Calculated properties

Co (space group P63/mmc), (01-18) surface, unreconstructed, vicinal to (0001) | r2SCAN+rVV10 on rescaled PBEsol geometries (remark: not checked against measurements) | work function Φ 4.72 eV [experimental value: Co (phase not stated): work function 5 eV (typical literature value)]
interstitial H near the interface of SiO2 on Si(001) under 1.5% biaxial tension, distance to interface 1 = 5.5 Å, in a-SiO2, CN(O) = 1 at q = +1, CN(Si) = 1 at q = -1 | TASK (remark: one site in one model; shallow levels aren't counted) | preferred charge state for a Fermi level at the Si valence-band edge 1 e | thermodynamically stable charge state for EF at the Si CBM -1 e
amorphous 3:1:1 indium-gallium-zinc oxide, In atom (bonded to 6 O at 2.10 to 2.35 Å), pristine structure from quench run 2 | r2SCAN with semicore states (remark: such values missed their lab check, which had only other elements; a learned potential made the glass) | C_Q(¹¹⁵In) -292 MHz
Cl substituting for Ni at the Σ11 (113)[1-10] symmetric tilt grain boundary in fluorite NiSi2, most stable site, one solute atom per 0.72 nm² | r2SCAN meta-GGA | r_min(Cl–Si) measured from the solute 2.13 Å | r_min(Cl–Ni) measured from the solute 2.89 Å | Bader charge of the Cl solute -0.92 e | site volume of the Cl solute from Voronoi tessellation 17.9 Å^3
the reaction CH2OH* → CH2* + OH* on Ni/Si-terminated NiSi(111) | rev-vdW-DF2 (remark: not checked against measurements) | reaction energy relative to isolated adsorbed species, without coadsorbate interactions -1.61 eV
gas-phase ion-pair formation e⁻ + SiMe(NH2) → Si(NH2)⁺ + CH3⁻ + e⁻ | ωB97M-V//ωB97X-D3(BJ) (remark: not checked against measurements) | reaction threshold energy from thermochemistry at 0 K 9.75 eV
CCCHCHCC adsorbed on Mo(321) | RPBE//rev-vdW-DF2 (remark: the same calculation in rev-vdW-DF2 missed its lab check) | formation energy ΔEf with respect to gaseous CH4 and H2 6.93 eV
a-Si2N2O (NH2: 1.7 nm⁻², OH: 3.4 nm⁻², NH: 3.4 nm⁻²), reaction N-H* + SiCl4 → N-SiCl3* + HCl, in-plane cell area 1.18 nm², pressure of the gas 10 Pa | transition-state theory on HSE06-D3(BJ)//r2SCAN+rVV10 (remark: r2SCAN+rVV10 missed its lab check on sticking probabilities; its edge-sharing tetrahedra may be unusually reactive; one patch of a glass that a learned potential made; the slab has a lower form) | common logarithm of the forward reaction rate coefficient (per second, from the adsorbed state) at 250 °C 6.0
amorphous Si3N4 with 4.3 NH2 and 4.3 NH per nm², reaction [C2H3O2]* + HfCp(OMe)3 → OMe* + [C2H3O2]Hf(C5H5)(OMe)2 (HfCp(OMe)3 = (cyclopentadienyl)trimethoxohafnium) at a full inhibitor layer of acetic acid (bound by AcOH + NH2* → C2H3O2* + NH3; 4.3 per nm²), 1.16 nm² cell, gas at 10 Pa | transition-state theory on rev-vdW-DF2//r2SCAN+rVV10 (remark: not checked against measurements; a higher saddle may lie on the way; from a constrained structure, not a true saddle; its edge-sharing tetrahedra may be unusually reactive; one patch of a glass that a learned potential made; the by-product is still bonded; the slab has a lower form; with estimated vibrations) | log10 of net reaction events per site per second at 150 °C, disregarding competing reactions -17.2 | log10 of net reaction events per site per second at 250 °C, disregarding competing reactions -15.2 | log10 of net reaction events per site per second at 350 °C, disregarding competing reactions -13.9
amorphous SiO2 with 4.1 OH per nm², reaction O-H* + MoO2Cl2 → O-MoO2Cl* + HCl at a full inhibitor layer of 1,3-dimethylimidazol-2-ylidene (bound by IMe + H* → C5H9N2*; 0.7 per nm²), 1.45 nm² cell, gas at 10 Pa | transition-state theory on ωB97M-V//r2SCAN+rVV10 (remark: not checked against measurements; includes a rearrangement of the surface; one patch of a glass that a learned potential made; the slab has a lower form; with estimated vibrations) | log10 of net reaction events per site per second at 250 °C, disregarding competing reactions 0.3 | log10 of net reaction events per site per second at 400 °C, disregarding competing reactions 1.1 | log10 of net reaction events per site per second at 550 °C, disregarding competing reactions 0.8
antipolar orthorhombic (Pbca) ZrO2 with Ba on 3.12% of the cation sites and compensating vacancies on 1.56% of the O sites, clamped to the polar phase's (111) plane at +3% biaxial strain, in its own lowest orientation, one quasi-random Zr31BaO63 cell | HSE06 on r2SCAN+rVV10 geometries (remark: not checked against measurements) | film energy relative to the polar orthorhombic phase (Pca2_1) film 11.1 meV per formula unit
O-Ru(CO)3(tmm·H)* on amorphous TiO2 (4.1 OH nm⁻²) formed by chemisorption of Ru(tmm)(CO)3 at a surface O-H site, reaction Ru(CO)3(tmm·H)* + H2 → Ru(CO)2(tmm·H)(H2)* + CO, in-plane cell area 1.46 nm², pressure of the gas 10 Pa | transition-state theory on r2SCAN+rVV10 (remark: not checked against measurements; a lower path may exist; one patch of a glass that a learned potential made; with estimated vibrations) | log10 of the forward prefactor in s⁻¹ at 250 °C, with the adsorbed state as the initial state 12.1 | common logarithm of the forward reaction rate coefficient (per second, from the adsorbed state) at 250 °C -3.1
free pair of neutral phosphorus and hafnium atoms, most stable electronic state found within the spin-unrestricted approach | scalar-relativistic r2SCAN | expectation value of the S² operator with the atoms 1.2 Å apart 3.76 | expectation value of the S² operator with the atoms 1.3 Å apart 1.25 | expectation value of the S² operator with the atoms 1.4 Å apart 1.41 | expectation value of the S² operator with the atoms 1.5 Å apart 1.25 | expectation value of the S² operator with the atoms 1.6 Å apart 0.76 | expectation value of the S² operator with the atoms 1.8 Å apart 0.76
hydroxylated α-Al2O3(0001), with 15.3 bridging OH per nm², Cl atom (in BCl2; bonded to B; accepting an H bond from O; one of 2 alike) of the adsorbed product of the step O-H* + BCl3 → O-BCl2* + HCl, coverage 0.73 per nm² | r2SCAN ΔSCF on r2SCAN+rVV10 geometries (remark: not checked against measurements; the product may have lower forms) | Cl 2p3/2 core-level shift with respect to B-bound Cl in gaseous BCl3 -2.05 eV | initial-state contribution to the Cl 2p3/2 core-level shift relative to Cl bonded to B in gas-phase BCl3 -1.03 eV | final-state contribution to the Cl 2p3/2 core-level shift relative to Cl bonded to B in gas-phase BCl3 -1.02 eV
amorphous In-Ga-Zn oxide (In:Ga:Zn = 4:2:3), O atom (bonded to 3 In and 1 Zn; 3.19 Å from the defect) at interstitial H (charge -1; as H on metal; nearest metals Zn at 1.7 Å, Zn at 1.8 Å, In at 2.4 Å, In at 3.2 Å and Ga at 3.2 Å) | r2SCAN meta-GGA (remark: such values missed their lab check; a learned potential made the glass; usually not the lowest form at this charge; includes a lasting rearrangement of the glass) | ¹⁷O quadrupole coupling C_Q (eQV_zz/h) 2.66 MHz | quadrupole asymmetry parameter η 0.20
beta-Ga2O3 (space group C2/m), interstitial Mn, in the lowest form on its migration path | GGA-PBEsol (remark: a rival form or path lies close; not checked against measurements) | relaxation volume in charge state +2 with the Fermi level at the valence band maximum 17.1 Å^3 | V_rel (q = +2, EF = CBM) 31.7 Å^3
SiC (space group P63mc, #186), shear displacement of 1/3[2-1-10] across the (0001) slip plane, 4H, shuffle-set plane, p-type with a carrier concentration of 10×10²⁰ cm⁻³ | PBEsol on r2SCAN geometries (remark: not checked against measurements) | γus (normal and lateral relaxation) 3552 mJ/m²
ZrIr (space group Cmcm, #63), structure optimized with r2SCAN, axes chosen so that b > c > a | HSE06 hybrid DFT | ballistic conductance per unit area across the (001) plane 0.328 ×10¹⁵ S/m² | ballistic conductance per unit area across the (100) plane 0.588 ×10¹⁵ S/m² | ballistic conductance per unit area across the (010) plane 0.175 ×10¹⁵ S/m² | ballistic conductance per unit area across the (110) plane 0.581 ×10¹⁵ S/m² | ballistic conductance per unit area across the (101) plane 0.526 ×10¹⁵ S/m² | ballistic conductance per unit area across the (011) plane 0.322 ×10¹⁵ S/m²
bare (111) face of iridium, reaction MoO2Cl2 → MoO2Cl* + Cl*, supercell area of 1.02 nm² | rev-vdW-DF2//r2SCAN+rVV10 (remark: not checked against measurements) | ΔEr for forming the adsorbed products from the non-interacting reactants -1.99 eV
gaseous CoCl2(OH2), name: aquadichlorocobalt | r2SCAN-D4//ωB97X-D3(BJ) (remark: not checked against measurements) | VIE 9.09 eV | adiabatic IP 8.76 eV | vertical first electron affinity 1.68 eV | adiabatic EA (anion relaxes to weakly associated fragments) 2.24 eV
thermal ALD of TiAl on Al-terminated γ-TiAl(110) from Ti(N(CH3)2)4, then AlH3(N(CH3)3), doses: 10 Pa for 2 s then 100 Pa for 10 s, with 5 s purges | a mean-field microkinetic model on optB88-vdW//rev-vdW-DF2 (worse than guessing on published processes) (remark: this model missed its lab check; the model has no sink for the precursor's carbon, so any that stays limits growth; some by-products' volatility is assumed; saturation is unsure, as dense layers rebuild the surface; no growth of TiAl, with solid TiN favoured; that may be false, as this functional puts deposition too far uphill) | net Al deposition per ALD cycle at 100 °C 0.00 atoms/nm² | net Ti deposition per ALD cycle at 100 °C 0.00 atoms/nm²
Cu3Al (space group Pmmn, #59), off-stoichiometric with 0.2 at% extra Al, axes chosen so that a < b | PBEsol + transition-state theory with r2SCAN vibrations (remark: the same calculation in r2SCAN missed its lab check on diffusion in compounds; leaves out a mechanism that could be faster; a lower path may exist) | Arrhenius activation energy of the b-axis net-transport diffusion coefficient (not the tracer one) of Cu at 300 °C 1.78 eV | log10 D_Cu (cm²/s) at 100 °C, ∥ b, net transport, not tracer -25.9 | log10 D_Cu (cm²/s) at 300 °C, ∥ b, net transport, not tracer -17.5 | log10 D_Cu (cm²/s) at 400 °C, ∥ b, net transport, not tracer -15.2
nitrogen-doped 2H-MoSe2 (P63/mmc) at a doping concentration of 2.0×10²¹ cm⁻³ (6.25% of Se sites), bulk layered structure, periodically repeated neutral impurities, r2SCAN+rVV10 lattice of the pure host, spin-orbit coupling not included | TASK on r2SCAN+rVV10 geometries (remark: not checked against measurements; its carriers are neither clearly free nor bound; the valence band edge is ill-defined) | calculated mean energy of the second-lowest impurity band in the gap (above the valence band edge) 1.20 eV | calculated bottom of the second-lowest impurity band in the gap (above the valence band edge) 0.79 eV | calculated top of the second-lowest impurity band in the gap (above the valence band edge) 1.39 eV | filling of the second-lowest impurity band in the gap 0.0 % | share on N of the second-lowest impurity band in the gap 0.0 % | share on N's neighbors of the second-lowest impurity band in the gap 73 %
gas-phase reaction GeCl3(O2CH) → GeHCl3 + CO2 | transition-state theory on CCSD(T)//PBE0-D3(BJ) (remark: not checked against measurements) | log10 of the HPL rate constant k∞ in s⁻¹ at 200 °C -10.6 | log10 of the HPL rate constant k∞ in s⁻¹ at 300 °C -6.5 | log10 of the HPL rate constant k∞ in s⁻¹ at 400 °C -3.5